Calculated properties

r²SCAN gives Ga3Al13 [Amm2] a B_0 of 86 GPa.

r²SCAN gives Rb2Ti6O13 [C2/m] an elastic stiffness constant C46 of 0.9 GPa.

r²SCAN predicts that tetragonal CrTi2Si2 [P4/mbm] has a product of resistivity and electron mean free path along the least favourable axis of 24.2 ×10⁻¹⁶ Ω m² and a spin polarisation of the current of 0.0 %.

r²SCAN predicts that rock-salt AgF [Fm-3m] has a volume-specific absorption cross-section σ_abs/V of a small sphere in H₂O (400–700 nm) of 7.6 μm²/μm³ and a volume-specific absorption cross-section σ_abs/V of a small sphere in H₂O (700–1350 nm) of 0.69 μm²/μm³.

r2SCAN+rVV10 shifted to the HSE06 gap gives GdInI6 [C2] a long-wavelength limit of the optical refractive index n_∞ of 2.21, a high-frequency dielectric constant of 4.89, a refractive index n (λ = 589 nm) of 2.39, a Δn(λ → ∞) of 0.049, a Δn(589 nm) of 0.092 and a direct-transition absorption onset at α = 1 × 10⁴ cm⁻¹ of 2.54 eV.

r²SCAN predicts that tetragonal AgPd3Fe2 [P4/mmm] has a net magnetic moment μ of 1.2 μB per atom.

r2SCAN+U gives orthorhombic InCoSr2O5 [Cmc2_1] an electron occupation of the 2p subshell per oxygen atom of 5.1 and a VBM-referenced center of mass of the occupied O 2p partial DOS of -1.75 eV.

r²SCAN gives monoclinic NpCrSr2S6 [P2_1/c] a magnetic moment on the chromium atom of 2.68 μB and a magnetic moment on the neptunium atom of 2.40 μB.

r²SCAN gives cubic GaFeRh2 [Fm-3m] a theoretical density of 10.3 g/cm³.

r2SCAN shifted to the HSE06 gap gives monoclinic LaBS3 [P2_1/m] a computed absorption onset relative to the band gap of 0.67 eV, a direct-transition absorption onset at α = 10 × 10⁴ cm⁻¹ of 3.58 eV, a linear absorption coefficient (direct transitions, 589 nm) of 0.00 per μm and an ideal solar cell efficiency for a 0.5 μm thick absorber with direct absorption only of 6.4 %.

r2SCAN+rVV10 predicts that rhombohedral ScSiSe3 [R-3] has an elastic stiffness constant C15 of 3.9 GPa.

r2SCAN+rVV10 gives tetragonal Sn2GaSb [I-42d] a B_0 of 47 GPa.